Relaxed structures from a DFT study of these cases:
- an O vacancy with added S near the interface of amorphous Al2O3 on β-Ga2O3(-201)
- an O vacancy near the interface of amorphous Al2O3 on β-Ga2O3(-201)

They can include metastable forms and reference structures, such as a clean host or a free molecule. Learned potentials proposed many of the starting structures, and made any amorphous part.

A periodic cell (Al48Ga60O161S, charge +2), relaxed in r2SCAN:
270
Lattice="10.5862 0 0 0.3246 10.5813 0 0 0 25.3893" pbc="T T T"
Al 0.462 9.938 0.029
Ga 5.975 8.681 0.135
Ga 3.689 6.655 0.208
Ga 9.89 2.259 0.341
Ga 7.837 0.141 0.42
Ga 1.7 4.234 0.432
O 3.388 4.854 0.82
O 5.454 6.943 0.796
O 7.61 9.077 1.049
O 0.996 2.674 1.091
O 6.222 4.011 1.147
O 0.404 5.512 1.075
O 4.768 9.944 1.105
O 9.599 0.47 1.184
O 3.89 1.906 1.232
O 8.395 6.132 1.166
O 6.661 1.426 1.265
O 2.625 7.682 1.287
O 10.497 8.49 1.315
O 1.859 10.428 1.315
O 8.844 3.38 1.429
Ga 6.476 5.882 2.009
Ga 4.355 3.757 2.07
Ga 2.094 1.597 2.22
Ga 1.054 7.175 2.229
Ga 8.706 8.022 2.183
Ga 3.226 9.268 2.156
Ga 5.085 0.784 2.397
Ga 7.285 2.897 2.461
Ga 9.406 4.945 2.468
Ga 10.861 10.108 2.626
O 4.965 5.296 3.126
O 2.79 3.199 3.168
O 7.143 7.352 3.167
O 3.34 0.382 3.296
O 5.522 2.519 3.321
O 7.686 4.636 3.349
O 9.915 6.711 3.26
O 2.087 6.032 3.438
O 4.3 8.192 3.435
O 1.518 8.826 3.396
O 0.65 1.072 3.491
O 9.281 9.441 3.466
O 6.456 10.257 3.518
O 8.328 1.776 3.61
O 10.541 3.945 3.582
Ga 3.808 6.488 3.932
Ga 6.008 8.529 4.008
Ga 7.803 0.101 4.122
Ga 10.026 2.271 4.104
Ga 1.688 4.351 4.057
Ga 3.248 0.52 5.139
Ga 9.79 6.869 5.119
Ga 5.394 2.654 5.161
Ga 7.582 4.786 5.18
Ga 1.439 8.938 5.222
O 4.933 0.976 5.754
O 7.08 3.107 5.754
O 9.279 5.209 5.753
O 0.873 7.285 5.759
O 3.1 9.452 5.783
O 4.256 3.845 5.934
O 1.522 4.479 5.935
O 6.442 5.973 5.94
O 3.7 6.606 5.856
O 5.903 8.719 5.91
O 7.706 0.256 5.977
O 2.12 1.719 5.961
O 9.906 2.4 5.968
O 8.639 8.04 5.951
O 10.852 10.151 5.964
Ga 0.566 1.134 6.915
Ga 8.132 2.039 6.919
Ga 4.889 5.385 6.915
Ga 1.946 6.225 6.929
Ga 4.152 8.349 6.922
Ga 9.277 9.565 6.918
Ga 2.72 3.259 6.962
Ga 10.328 4.135 6.968
Ga 7.088 7.486 6.958
Ga 6.304 10.48 6.975
O 9.361 0.768 7.877
O 2.586 7.769 7.948
O 0.936 2.882 7.999
O 3.146 5.016 7.971
O 0.398 5.648 8.005
O 5.324 7.127 7.965
O 7.514 9.251 8.02
O 4.775 9.889 8.012
O 6.643 1.437 8.069
O 8.775 3.517 8.051
O 3.762 2.201 8.21
O 5.931 4.334 8.201
O 8.125 6.425 8.222
O 10.29 8.554 8.232
O 1.549 0.11 8.259
Ga 3.279 0.511 8.733
Ga 1.432 8.958 8.709
Ga 5.446 2.659 8.75
Ga 7.623 4.757 8.775
Ga 9.83 6.851 8.761
Ga 9.136 0.932 9.62
Ga 0.767 3.083 9.838
Ga 3.009 5.148 9.824
Ga 5.22 7.266 9.815
Ga 7.412 9.386 9.88
O 2.483 3.47 10.383
O 4.692 5.609 10.414
O 6.907 7.709 10.41
O 0.183 1.393 10.489
O 9.095 9.904 10.477
O 3.21 0.642 10.617
O 5.323 2.807 10.633
O 10.217 4.291 10.617
O 1.88 6.342 10.646
O 9.723 7.015 10.632
O 4.118 8.466 10.648
O 1.374 9.06 10.573
O 7.482 4.885 10.661
O 6.038 0.013 10.826
O 8.195 1.985 10.874
Ga 1.557 0.191 11.559
Ga 3.518 2.45 11.647
Ga 2.55 7.854 11.621
Ga 10.195 8.706 11.63
Ga 6.406 1.681 11.731
Ga 8.693 3.821 11.746
Ga 5.685 4.595 11.708
Ga 0.318 5.796 11.67
Ga 7.906 6.652 11.665
Ga 4.757 9.966 11.709
Ga 9.588 1.125 12.151
O 0.333 10.255 12.54
O 1.981 1.817 12.606
O 8.61 8.131 12.626
O 4.734 1.21 12.742
O 4.127 3.979 12.651
O 6.337 6.104 12.695
O 2.98 9.589 12.673
O 6.905 3.349 12.768
O 1.329 4.708 12.845
O 9.108 5.465 12.767
O 0.722 7.532 12.774
O 9.769 2.756 12.893
O 5.77 8.888 12.928
O 3.483 6.854 12.95
S 7.924 0.555 13.483
Ga 0.892 3.046 13.452
Ga 2.98 5.176 13.476
Ga 5.156 7.264 13.52
Ga 7.459 9.056 13.641
Al 2.72 9.744 14.436
Al 4.558 1.234 14.553
Al 6.827 3.416 14.601
Al 9.073 5.561 14.596
Al 0.509 7.653 14.594
O 8.581 0.849 14.958
O 4.358 10.177 14.963
O 1.184 0.269 15.099
O 6.141 1.825 15.076
O 8.503 3.942 15.077
O 10.713 5.996 15.114
O 5.603 4.574 15.23
O 2.087 8.266 15.176
O 0.685 2.983 15.262
O 2.834 5.072 15.274
O 7.915 6.73 15.296
O 3.412 2.338 15.358
O 5.228 7.367 15.371
O 9.877 8.759 15.368
O 7.132 9.398 15.403
Al 1.757 1.72 16.004
Al 6.361 6.102 15.986
Al 4 3.915 16.128
Al 10.431 10.325 16.116
Al 7.101 0.727 16.245
Al 5.445 9.04 16.241
Al 9.587 2.925 16.28
Al 1.329 5.195 16.465
Al 8.358 8.319 16.512
O 10.5 1.375 17.003
O 7.911 2.343 16.985
Al 2.244 8.345 16.998
O 5.506 0.154 17.092
O 10.445 4.239 17.237
O 8.626 10.26 17.249
O 1.42 6.812 17.348
O 3.842 9.081 17.29
O 2.618 4.224 17.45
O 6.905 5.246 17.416
O 6.65 8.049 17.416
O 0.922 9.5 17.426
O 2.438 1.064 17.555
O 5.051 3.513 17.673
O 9.24 7.205 17.728
Al 3.944 0.176 17.953
Al 6.932 3.416 18.107
Al 0.881 0.472 18.295
Al 8.164 5.941 18.411
Al 3.783 4.138 18.743
Al 0.271 7.408 18.724
Al 7.768 0.501 18.897
Al 10.183 4.117 18.977
O 8.429 4.241 19.005
O 6.609 1.889 19.145
Al 6.57 8.252 19.187
O 10.655 5.753 19.588
O 2.059 7.902 19.61
O 4.305 0.462 19.678
O 4.157 5.583 19.665
O 4.867 8.357 19.737
O 0.454 2.849 19.835
O 7.441 6.789 19.771
O 7.522 9.608 19.753
O 1.142 0.157 19.943
O 9.167 0.681 19.87
O 10.264 8.58 19.939
O 3.465 2.946 20
Al 3.563 7.184 20.14
Al 5.188 2.066 20.272
Al 1.921 3.059 20.82
Al 4.375 9.731 20.82
Al 10.528 1.256 20.933
O 5.8 3.718 20.942
Al 1.208 9.097 20.857
Al 9.042 9.571 20.916
Al 5.011 5.298 21.34
Al 0.305 5.821 21.338
Al 7.963 6.477 21.442
O 1.639 4.648 21.669
O 4.059 6.853 21.817
O 2.881 9.418 21.777
O 9.225 5.224 21.858
O 10.585 10.226 21.932
O 5.391 1.466 21.963
O 1.556 1.808 21.951
O 0.895 7.325 22.01
O 8.632 8.014 21.957
O 6.379 6.226 22.108
O 5.516 9.315 22.098
O 9.489 2.197 22.236
O 8.133 10.55 22.317
O 4.274 4.387 22.749
Al 6.148 0.062 22.75
Al 5.598 3.127 22.75
Al 5.46 7.636 22.844
Al 8.884 3.718 22.907
Al 9.246 0.642 23.229
Al 2.639 4.751 23.165
O 7.184 3.69 23.479
Al 3.09 9.397 23.568
Al 1.734 1.709 23.677
Al 0.974 7.362 23.747
Al 8.616 8.274 23.708
O 6.904 7.958 24.005
O 3.049 0.52 24.099
O 2.057 3.395 24.146
O 2.18 6.114 24.221
O 4.251 8.142 24.202
O 9.861 7.028 24.252
O 1.516 8.943 24.274
O 0.233 1.021 24.361
O 5.262 2.41 24.398
O 9.75 4.124 24.419
O 9.402 9.723 24.414
O 6.198 10.494 24.507
O 8.26 1.67 24.679
Al 4.483 0.966 25.134
Al 6.811 2.87 25.129
Al 9.584 5.641 25.3

A periodic cell (Al48Ga60O161S, charge +2), relaxed in r2SCAN:
270
Lattice="10.5862 0 0 0.3246 10.5813 0 0 0 25.3893" pbc="T T T"
Al 0.453 9.927 0.034
Ga 5.966 8.677 0.136
Ga 3.678 6.65 0.219
Ga 7.829 0.138 0.428
Ga 9.879 2.249 0.35
Ga 1.692 4.224 0.446
O 3.382 4.847 0.809
O 5.447 6.939 0.787
O 7.608 9.066 1.033
O 0.989 2.659 1.084
O 6.213 4.007 1.148
O 0.397 5.502 1.076
O 4.763 9.946 1.1
O 9.59 0.463 1.179
O 3.886 1.903 1.234
O 8.387 6.125 1.169
O 6.655 1.428 1.256
O 2.611 7.687 1.282
O 10.488 8.487 1.312
O 1.849 10.424 1.313
O 8.831 3.38 1.419
Ga 6.471 5.879 2.011
Ga 4.352 3.755 2.075
Ga 2.086 1.595 2.229
Ga 1.045 7.18 2.242
Ga 8.698 8.02 2.19
Ga 3.217 9.27 2.163
Ga 5.08 0.788 2.411
Ga 7.284 2.893 2.473
Ga 9.396 4.939 2.484
Ga 10.851 10.109 2.632
O 4.954 5.3 3.115
O 2.779 3.204 3.156
O 7.134 7.354 3.158
O 3.332 0.381 3.294
O 5.523 2.518 3.328
O 9.909 6.711 3.262
O 7.681 4.627 3.36
O 2.084 6.031 3.428
O 4.3 8.191 3.418
O 1.504 8.83 3.406
O 0.641 1.069 3.494
O 9.271 9.441 3.465
O 6.468 10.257 3.512
O 8.334 1.765 3.608
O 10.534 3.926 3.584
Ga 3.804 6.491 3.933
Ga 6.004 8.533 4.005
Ga 10.022 2.259 4.149
Ga 1.677 4.354 4.055
Ga 7.807 0.099 4.158
Ga 3.229 0.527 5.144
Ga 9.786 6.885 5.128
Ga 5.419 2.644 5.18
Ga 7.596 4.761 5.203
Ga 1.416 8.961 5.24
O 4.925 0.965 5.734
O 9.293 5.214 5.744
O 7.104 3.083 5.777
O 3.707 6.608 5.847
O 0.875 7.291 5.755
O 3.098 9.445 5.762
O 4.268 3.842 5.928
O 1.527 4.492 5.926
O 6.452 5.967 5.931
O 5.906 8.717 5.899
O 7.72 0.263 6.009
O 2.097 1.719 5.958
O 9.897 2.387 6.006
O 8.649 8.058 5.966
O 10.832 10.168 6
Ga 2.717 3.261 6.942
Ga 4.897 5.387 6.908
Ga 1.948 6.229 6.926
Ga 7.095 7.484 6.946
Ga 4.152 8.351 6.913
Ga 0.541 1.143 6.976
Ga 8.145 2.029 7.027
Ga 10.326 4.145 6.977
Ga 9.268 9.596 6.986
Ga 6.301 10.486 6.97
O 2.59 7.767 7.939
O 9.348 0.778 8.038
O 6.586 1.443 8.04
O 0.96 2.907 7.985
O 8.783 3.566 8.042
O 3.159 5.027 7.962
O 0.403 5.653 8.011
O 5.335 7.13 7.955
O 7.509 9.242 8.017
O 4.777 9.884 7.992
O 1.581 0.081 8.22
O 3.75 2.215 8.198
O 5.932 4.352 8.211
O 8.115 6.431 8.231
O 10.291 8.546 8.246
Ga 3.291 0.515 8.706
Ga 5.433 2.677 8.738
Ga 1.435 8.953 8.701
Ga 7.623 4.76 8.806
Ga 9.823 6.849 8.755
Ga 0.841 3.058 9.828
Ga 3.041 5.176 9.812
Ga 5.258 7.27 9.803
Ga 9.257 0.922 9.889
Ga 7.441 9.37 9.866
O 0.373 1.371 10.411
O 2.531 3.508 10.4
O 4.716 5.63 10.436
O 6.929 7.705 10.446
O 9.096 9.84 10.534
O 3.231 0.662 10.584
O 5.318 2.827 10.622
O 1.895 6.366 10.624
O 9.718 6.985 10.637
O 4.134 8.473 10.602
O 1.358 9.068 10.563
O 8.108 2.122 10.7
O 10.287 4.215 10.687
O 7.518 4.878 10.685
O 6.05 0.009 10.771
Ga 1.514 0.252 11.457
Ga 6.474 1.681 11.63
Ga 3.57 2.459 11.626
Ga 0.328 5.801 11.636
Ga 2.564 7.888 11.575
Ga 4.758 9.993 11.642
Ga 8.765 3.624 11.733
Ga 5.742 4.583 11.69
Ga 7.944 6.587 11.665
Ga 10.168 8.701 11.652
O 2.04 1.852 12.627
O 3.009 9.62 12.597
O 0.436 10.148 12.59
O 4.766 1.212 12.692
O 4.18 3.993 12.666
O 6.37 6.082 12.727
O 8.629 8.04 12.718
O 6.952 3.318 12.76
O 9.152 5.352 12.757
O 0.706 7.518 12.774
O 9.911 2.543 12.94
O 1.396 4.826 12.851
O 5.76 8.921 12.905
O 3.494 6.922 12.955
S 7.987 0.51 13.218
Ga 0.979 3.182 13.363
Ga 3.068 5.226 13.464
Ga 5.193 7.283 13.469
Ga 7.45 9.101 13.576
Ga 10.296 0.895 13.695
Al 2.732 9.75 14.33
Al 4.571 1.225 14.475
Al 6.856 3.364 14.562
Al 9.097 5.516 14.55
Al 0.486 7.667 14.576
O 8.646 0.838 14.821
O 1.196 0.419 14.873
O 4.332 10.188 14.947
O 6.174 1.76 15.009
O 8.523 3.911 15.065
O 10.711 6.005 15.119
O 0.695 2.99 15.219
O 5.621 4.51 15.215
O 2.037 8.355 15.166
O 3.453 2.345 15.322
O 2.864 5.091 15.265
O 7.919 6.654 15.301
O 5.251 7.345 15.34
O 7.159 9.381 15.379
O 9.853 8.747 15.457
Al 1.812 1.772 15.942
Al 6.34 6.032 15.94
Al 4.014 3.909 16.104
Al 7.062 0.703 16.212
Al 5.447 9.017 16.212
Al 9.575 2.938 16.282
Al 1.335 5.201 16.442
Al 8.296 8.135 16.425
Al 10.185 10.202 16.481
O 7.881 2.334 16.936
O 10.469 1.331 16.969
Al 2.238 8.355 16.98
O 5.504 0.133 17.067
O 10.456 4.221 17.23
O 1.419 6.822 17.331
O 3.841 9.071 17.269
O 8.571 10.312 17.29
O 2.602 4.198 17.421
O 6.875 5.235 17.411
O 6.649 8.037 17.4
O 2.45 1.063 17.482
O 0.941 9.525 17.468
O 5.033 3.501 17.657
O 9.226 7.16 17.72
Al 3.952 0.16 17.925
Al 6.909 3.405 18.076
Al 0.931 0.536 18.295
Al 8.139 5.914 18.414
Al 3.761 4.129 18.726
Al 0.274 7.374 18.738
Al 7.718 0.515 18.944
Al 10.18 4.104 18.97
O 8.424 4.213 18.974
O 6.577 1.895 19.131
Al 6.561 8.239 19.176
O 4.133 5.571 19.65
O 10.656 5.731 19.59
O 2.041 7.886 19.605
O 4.287 0.453 19.652
O 4.854 8.35 19.716
O 0.46 2.824 19.805
O 7.429 6.776 19.769
O 7.501 9.599 19.757
O 1.14 0.162 19.933
O 9.15 0.682 19.865
O 10.249 8.572 19.919
O 3.442 2.933 19.98
Al 3.552 7.175 20.13
Al 5.159 2.07 20.27
Al 1.909 3.051 20.825
Al 4.367 9.724 20.808
Al 10.514 1.245 20.936
O 5.779 3.711 20.933
Al 1.197 9.089 20.852
Al 9.031 9.556 20.923
Al 4.992 5.289 21.338
Al 0.289 5.807 21.348
Al 7.947 6.47 21.448
O 1.622 4.635 21.67
O 9.206 5.211 21.846
O 4.048 6.846 21.802
O 2.872 9.412 21.764
O 5.372 1.456 21.95
O 10.575 10.214 21.916
O 1.541 1.8 21.951
O 0.876 7.319 22.004
O 8.623 8.006 21.957
O 6.361 6.216 22.104
O 5.512 9.305 22.079
O 9.478 2.19 22.226
O 8.123 10.55 22.305
Al 6.136 0.054 22.747
O 4.253 4.373 22.738
Al 5.582 3.115 22.754
Al 5.446 7.631 22.843
Al 8.869 3.705 22.911
Al 9.231 0.637 23.236
Al 2.622 4.74 23.174
O 7.168 3.678 23.474
Al 3.077 9.392 23.564
Al 1.722 1.702 23.684
Al 0.961 7.356 23.746
Al 8.605 8.26 23.718
O 6.89 7.951 23.997
O 3.039 0.513 24.094
O 2.043 3.387 24.149
O 2.17 6.113 24.212
O 9.849 7.013 24.249
O 4.237 8.139 24.189
O 1.502 8.94 24.264
O 0.22 1.011 24.354
O 5.251 2.396 24.394
O 9.74 4.121 24.41
O 9.393 9.713 24.403
O 6.185 10.484 24.498
O 8.252 1.66 24.671
Al 4.473 0.951 25.144
Al 6.797 2.858 25.14
Al 9.575 5.627 25.309

A periodic cell (Al48Ga60O161S, charge +2), relaxed in HSE06:
270
Lattice="10.5862 0 0 0.3246 10.5813 0 0 0 25.3893" pbc="T T T"
Al 0.466 9.919 0.037
Ga 5.965 8.68 0.124
Ga 3.669 6.654 0.221
Ga 7.831 0.14 0.434
Ga 9.873 2.245 0.367
Ga 1.681 4.232 0.441
O 3.367 4.852 0.818
O 5.439 6.941 0.777
O 7.6 9.073 1.033
O 0.983 2.665 1.082
O 0.396 5.511 1.077
O 4.759 9.952 1.103
O 9.587 0.463 1.185
O 3.879 1.907 1.233
O 6.201 4.009 1.15
O 8.386 6.128 1.169
O 6.645 1.431 1.256
O 2.606 7.686 1.292
O 10.481 8.488 1.321
O 1.841 10.421 1.321
O 8.815 3.379 1.424
Ga 6.447 5.884 2.009
Ga 4.332 3.759 2.072
Ga 2.069 1.598 2.23
Ga 1.031 7.185 2.242
Ga 8.682 8.023 2.187
Ga 3.208 9.275 2.155
Ga 5.059 0.792 2.408
Ga 7.262 2.9 2.47
Ga 9.369 4.944 2.48
Ga 10.834 10.106 2.632
O 4.928 5.31 3.114
O 7.109 7.361 3.146
O 2.756 3.21 3.159
O 3.307 0.388 3.292
O 5.496 2.525 3.324
O 9.885 6.711 3.263
O 7.655 4.634 3.359
O 2.06 6.035 3.437
O 4.277 8.193 3.42
O 1.473 8.829 3.411
O 0.612 1.077 3.486
O 9.243 9.451 3.457
O 6.439 10.262 3.515
O 8.305 1.773 3.611
O 10.507 3.932 3.583
Ga 3.776 6.499 3.934
Ga 5.979 8.537 4
Ga 7.779 0.106 4.147
Ga 9.993 2.264 4.14
Ga 1.648 4.358 4.053
Ga 3.182 0.524 5.14
Ga 9.752 6.873 5.124
Ga 5.366 2.652 5.169
Ga 7.549 4.765 5.2
Ga 1.374 8.951 5.241
O 4.875 0.975 5.722
O 9.246 5.209 5.74
O 7.05 3.09 5.768
O 0.831 7.288 5.762
O 3.051 9.444 5.754
O 1.486 4.495 5.928
O 6.407 5.966 5.939
O 3.661 6.613 5.856
O 5.864 8.709 5.893
O 7.671 0.259 5.999
O 2.048 1.713 5.962
O 9.85 2.384 5.999
O 4.229 3.836 5.963
O 8.613 8.038 5.966
O 10.784 10.155 5.996
Ga 2.649 3.266 6.939
Ga 4.842 5.407 6.914
Ga 1.894 6.234 6.947
Ga 7.048 7.479 6.941
Ga 4.094 8.354 6.92
Ga 6.244 10.481 6.948
Ga 0.486 1.138 6.961
Ga 8.09 2.03 7.007
Ga 10.267 4.145 6.98
Ga 9.222 9.583 6.963
O 2.514 7.788 7.946
O 9.286 0.772 8.014
O 6.52 1.459 8.019
O 0.89 2.911 7.985
O 8.715 3.568 8.03
O 3.103 5.042 7.986
O 0.339 5.659 8.007
O 5.272 7.137 7.975
O 7.461 9.225 7.98
O 4.705 9.899 7.95
O 1.505 0.077 8.213
O 3.665 2.213 8.195
O 5.886 4.381 8.211
O 8.065 6.426 8.247
O 10.221 8.557 8.277
Ga 5.346 2.712 8.648
Ga 3.216 0.506 8.694
Ga 1.365 8.964 8.736
Ga 7.575 4.758 8.83
Ga 9.77 6.849 8.769
Ga 9.213 0.908 9.848
Ga 0.758 3.068 9.828
Ga 2.994 5.171 9.846
Ga 5.179 7.217 9.835
Ga 7.381 9.292 9.812
O 0.297 1.377 10.416
O 2.457 3.501 10.395
O 6.866 7.66 10.441
O 4.674 5.579 10.486
O 6.16 10.485 10.522
O 3.112 0.62 10.557
O 5.264 2.815 10.565
O 4.012 8.405 10.615
O 1.241 9.1 10.61
O 8.957 9.884 10.572
O 8.061 2.115 10.662
O 10.197 4.224 10.679
O 7.461 4.865 10.72
O 1.822 6.349 10.657
O 9.664 7.003 10.655
Ga 6.384 1.519 11.222
Ga 1.39 0.276 11.55
Ga 3.514 2.433 11.574
Ga 2.444 7.874 11.637
Ga 4.617 9.948 11.576
Ga 0.263 5.77 11.657
Ga 7.902 6.602 11.692
Ga 10.108 8.722 11.651
Ga 8.659 3.658 11.771
Ga 5.743 4.547 11.82
O 4.653 1.14 12.576
O 2.021 1.807 12.588
O 2.883 9.606 12.625
O 10.761 10.27 12.632
O 4.139 3.936 12.657
O 6.331 6.117 12.74
O 8.567 8.127 12.697
O 9.157 5.441 12.776
O 0.678 7.59 12.796
O 5.682 8.889 12.838
O 9.823 2.607 12.885
O 7.045 3.429 12.944
O 1.33 4.749 12.857
O 3.428 6.871 12.962
S 7.303 0.698 13.158
Ga 0.943 3.058 13.325
Ga 3.005 5.164 13.447
Ga 9.58 0.941 13.543
Ga 5.109 7.272 13.463
Ga 7.343 9.071 13.567
Al 4.577 1.126 14.333
Al 2.778 9.737 14.39
O 6.484 1.305 14.467
Al 9.228 5.55 14.574
Al 0.536 7.749 14.614
Al 7.097 3.378 14.806
O 4.45 10.104 14.876
O 1.41 0.363 15.061
O 8.801 3.931 15.136
O 0.234 6.076 15.123
O 0.976 2.965 15.173
O 5.728 4.505 15.237
O 2.122 8.313 15.189
O 9.222 1.135 15.3
O 3.722 2.311 15.33
O 2.96 5.09 15.256
O 8.012 6.663 15.296
O 5.338 7.374 15.316
O 7.294 9.403 15.374
O 9.932 8.833 15.506
Al 2.051 1.731 15.938
Al 6.417 6.065 15.91
Al 9.998 2.863 16.096
Al 4.116 3.945 16.12
Al 7.138 0.65 16.234
Al 5.512 9.02 16.208
Al 1.453 5.266 16.449
Al 8.426 8.134 16.41
Al 10.339 10.448 16.406
O 7.22 2.471 16.455
O 5.545 0.162 16.961
Al 2.277 8.423 16.999
O 0.075 1.512 17.201
O 10.636 4.237 17.157
O 3.917 9.094 17.264
O 2.693 4.254 17.413
O 6.885 5.3 17.407
O 1.489 6.872 17.361
O 6.743 8.096 17.384
O 8.664 10.515 17.358
O 2.632 1.124 17.538
O 1.03 9.63 17.462
O 5.045 3.562 17.706
O 9.293 7.152 17.712
Al 4.068 0.164 17.926
Al 6.86 3.433 17.957
Al 1.099 0.591 18.326
Al 8.22 5.879 18.378
O 8.502 4.122 18.756
Al 3.778 4.153 18.763
Al 0.323 7.371 18.751
Al 10.268 4.061 18.869
Al 7.774 0.501 19.009
O 6.662 1.916 19.059
Al 6.634 8.207 19.169
O 4.405 0.444 19.648
O 10.658 5.705 19.565
O 2.092 7.903 19.626
O 4.149 5.579 19.696
O 7.507 6.732 19.745
O 4.921 8.332 19.72
O 0.496 2.842 19.836
O 7.546 9.573 19.771
O 10.302 8.575 19.924
O 1.18 0.186 19.964
O 9.147 0.665 19.992
O 3.481 2.928 19.995
Al 3.593 7.19 20.164
Al 5.241 2.087 20.252
Al 1.946 3.046 20.842
Al 1.244 9.107 20.845
Al 4.439 9.718 20.803
O 5.821 3.717 20.938
Al 9.088 9.552 20.946
Al 10.549 1.248 20.97
Al 0.309 5.773 21.328
Al 5.024 5.293 21.353
Al 7.988 6.46 21.44
O 1.66 4.632 21.671
O 9.227 5.186 21.837
O 4.09 6.855 21.83
O 2.932 9.412 21.752
O 5.456 1.46 21.931
O 10.632 10.196 21.949
O 1.565 1.807 21.973
O 0.9 7.278 21.997
O 8.663 7.991 21.951
O 6.399 6.229 22.089
O 5.559 9.31 22.085
O 9.507 2.181 22.265
O 8.164 10.506 22.352
O 4.281 4.369 22.739
Al 6.175 0.054 22.761
Al 5.612 3.112 22.752
Al 5.483 7.64 22.845
Al 8.889 3.699 22.928
Al 2.65 4.743 23.175
Al 9.268 0.626 23.256
O 7.186 3.674 23.486
Al 3.101 9.397 23.557
Al 1.732 1.708 23.703
Al 0.978 7.351 23.731
Al 8.627 8.277 23.703
O 6.917 7.956 23.997
O 3.05 0.518 24.097
O 2.053 3.398 24.153
O 2.201 6.12 24.211
O 9.867 7.022 24.247
O 4.268 8.159 24.191
O 1.527 8.932 24.259
O 0.237 1.009 24.375
O 5.266 2.39 24.387
O 9.744 4.135 24.424
O 9.421 9.709 24.424
O 6.191 10.485 24.505
O 8.261 1.657 24.685
Al 4.483 0.954 25.146
Al 6.804 2.856 25.146
Al 9.58 5.646 25.309
